Computed values

With DFT-r2SCAN, we obtain for the (101) surface of TiCdAl2 in P4/mmm a surface energy γ of 1.56 J/m². With DFT-r2SCAN, we obtain for Y3Pt2Ge3 in Cmcm a formation energy of -1.18 eV atom⁻¹. Calculations on the (11-20) facet of Y2Cu7 in R-3m with DFT-r2SCAN yield a surface energy γ of 1.47 J/m². Calculations on the (10-1) facet of BiNiO(AsO4) in P-1 with r2SCAN+U+rVV10 yield a surface energy γ of 0.90 J/m². Calculations on GdC2 in I4/mmm with DFT-r2SCAN yield a site magnetic moment (max.) of 6.93 Bohr magnetons, a saturation magnetic polarisation J_s of 0.00 T, an absolute spin polarisation at the Fermi level of 0.00 % and an energy by which FM order is favored over the best competing order of -20 meV per magnetic atom. Calculations on In6S7 in P21/m with r2SCAN+rVV10 yield a net magnetization of 0.00 Bohr magnetons per atom. Calculations on the (103) facet of Pd2Ag in I4/mmm with the study of adsorption in the RPA (on RPBE's orbitals and structures) yield a ΔE_RPA(top − best non-top site) for CO of 0.36 eV. Calculations on TmCoGe in Pnma with DFT-r2SCAN (remark: 4f moments left out) yield a net magnetization of 0.00 Bohr magnetons per atom. Calculations on Sc2Zn3Ga3 in Pmmm with DFT-r2SCAN yield a formation energy of -0.46 eV atom⁻¹. With r2SCAN+rVV10, we obtain for Na2Sb3Te6 in C2/m an average volume per atom of 32.5 Å³ per atom. With r2SCAN+rVV10, we obtain for Hg7In32CrSe24 in P1 a density ρ of 6.49 g/cm³, an energy above the convex hull of competing phases of 119 meV/atom, a cohesive energy per atom of 2.86 eV atom⁻¹ and a density of states at the Fermi level of 0.15 per eV per atom. Calculations on NaInSe2 in R-3m with DFT-r2SCAN yield a density ρ of 5.12 g/cm³, an energy above the convex hull of competing phases of -45 meV/atom and a cohesive energy per atom of 3.15 eV atom⁻¹. Calculations on BaPt2O6 in P-31m with r2SCAN+rVV10 yield a density ρ of 7.61 g/cm³, an energy above the convex hull of competing phases of 69 meV/atom, a cohesive energy per atom of 4.68 eV atom⁻¹ and a density of states at the Fermi level of 0.08 per eV per atom. With r2SCAN+rVV10, we obtain for Sc3Te2Se in C2/m a net magnetization of 0.00 Bohr magnetons per atom. With DFT-r2SCAN, we obtain for ScTiO in P4/nmm (nonmagnetic calculation) a density ρ of 4.55 g/cm³, a cohesive energy per atom of 5.95 eV atom⁻¹ and a density of states at the Fermi level of 0.685 per eV per atom. Calculations on the (101) facet of Ti2MoC2 in C2/m with DFT-r2SCAN yield a vacuum work function of 4.22 eV.